Calculated properties

Compound  System  Theory  Remark  Result
clean Cu(111) surface  reaction [C4H9S]* + Cu(hfac)2 → hfac* + [C4H9S]Cu(hfac)* (Cu(hfac)2 = bis(hexafluoroacetylacetonato)copper) at a full inhibitor layer of butanethiol (bound by BuSH → C4H9S* + ½ H2; 6.1 per nm²), A = 1.48 nm², P = 10 Pa  transition-state theory on optB88-vdW//r2SCAN+rVV10  not checked against measurements; a higher saddle may lie on the way; a product has no bond to the surface, and might desorb; a surface atom is drawn up, over an unknown barrier; an inhibitor lifts off the surface, over an unknown barrier; from a constrained structure, not a true saddle; includes a rearrangement of the surface; the top may be a constrained point on the way into the layer; with estimated vibrations  log10(k_rev/s⁻¹) at 250 °C 2.3
a-HfO2 slab with 6.7 surface OH per nm²  reaction [C5H7O2]* + HfCpCl3 → Cl* + [C5H7O2]Hf(C5H5)Cl2* (HfCpCl3 = trichloro(cyclopentadienyl)hafnium) at a full inhibitor layer of acetylacetone (enol) (bound by Hacac + OH* → C5H7O2* + H2O; 3.3 per nm²), A = 1.19 nm², P = 10 Pa  transition-state theory on r2SCAN+rVV10  not checked against measurements; from a constrained structure, not a true saddle; in the adsorbed product the ligand only bridges to the surface; one patch of a glass that a learned potential made; the true top may be higher; with estimated vibrations  log10(k_rev/s⁻¹) at 250 °C 2.9
clean Ru(10-10) surface  reaction Ru(EtCp)2 → C14H17Ru* + H* (by C-H scission; Ru(EtCp)2 = bis(ethylcyclopentadienyl)ruthenium) at a full inhibitor layer of aniline (bound by aniline → C6H6N* + ½ H2; 3.3 per nm²), less one molecule per cell,, A = 0.92 nm², P = 10 Pa  transition-state theory on optB88-vdW//r2SCAN+rVV10  not checked against measurements; its electronic state is in doubt; r2SCAN+rVV10's magnetism here may be an artefact; with estimated vibrations  log10(k_rev/s⁻¹) at 250 °C 7.4; log10 of the reactive sticking coefficient at 250 °C 0.0
bare W(110)  reaction MoCl5 → MoCl5* (between the inhibitors) at a full inhibitor layer of butanethiol (bound by BuSH → C4H9S* + ½ H2; 6.1 per nm²), less one molecule per cell,, 1.48 nm² cell, gas at 10 Pa  transition-state theory on rev-vdW-DF2//r2SCAN+rVV10  not checked against measurements; from a constrained structure, not a true saddle; the inhibitors move aside, over an unknown barrier; the reference layer relaxed to a lower form; the top may be a constrained point on the way into the layer; with estimated vibrations  log10(k_rev/s⁻¹) at 400 °C -8.1; log10 of the reactive sticking coefficient at 400 °C 0.0
clean TiN(100)  reaction MoO2Cl2 → MoO2Cl* + Cl* at a full inhibitor layer of pyridine (bound by pyridine → C5H4N* + ½ H2; 4.5 per nm²), A = 1.78 nm², P = 10 Pa  transition-state theory on r2SCAN+rVV10  not checked against measurements; from a constrained structure, not a true saddle; the top may be a constrained point on the way into the layer; with estimated vibrations  log10(k_rev/s⁻¹) at 400 °C 3.0
bare Mo(110)  reaction Hf(MeCp)2Me2 → HfC12H13* + H* + CH3* + CH3* (in which further bonds part too; Hf(MeCp)2Me2 = dimethylbis(methylcyclopentadienyl)hafnium), 1.12 nm² cell, gas at 10 Pa  transition-state theory on r2SCAN+rVV10  this method missed its lab check on sticking probabilities; a higher saddle may lie on the way; crowded by its periodic images; other bonds change too  log10(k_rev/s⁻¹) at 250 °C -3.4; log10 of the reactive sticking coefficient at 250 °C 0.0